Calculated properties

| Formula | Space group | Theory | Result |
|---|---|---|---|
| Sc5ZrIn2 | No. 55 | DFT (r2SCAN) | average Sc Bader charge 0.99 e; average Zr Bader charge -0.47 e; average In Bader charge -2.24 e |
| MgTiIrPt | F-43m | DFT (r2SCAN) | average Mg Bader charge 1.62 e; average Ti Bader charge 1.62 e; average Ir Bader charge -1.66 e; average Pt Bader charge -1.58 e |
| Sr5Nb4O15 | P-3m1 | DFT (r2SCAN) | average Sr Bader charge 1.65 e; average Nb Bader charge 2.82 e; average O Bader charge -1.30 e |
| TaCr | P63/mmc | DFT (r2SCAN) | average Ta Bader charge 0.31 e; average Cr Bader charge -0.31 e |
| C11H16BrN | No. 4 | r2SCAN+rVV10 | average C Bader charge 0.04 e; average H Bader charge 0.09 e; average N Bader charge -1.04 e; average Br Bader charge -0.75 e |
| MgGaSnS4 | Imma | DFT (r2SCAN) | average Mg Bader charge 1.70 e; average Ga Bader charge 1.32 e; average Sn Bader charge 1.40 e; average S Bader charge -1.11 e |
| Mn21Ga2C6 | No. 5 | DFT (r2SCAN) | average Mn Bader charge 0.48 e; average Ga Bader charge -0.23 e; average C Bader charge -1.59 e |
| Cs2LiAmI6 | No. 225 | r2SCAN+rVV10 | average Cs Bader charge 0.86 e; average Li Bader charge 0.91 e; average Am Bader charge 1.69 e; average I Bader charge -0.72 e |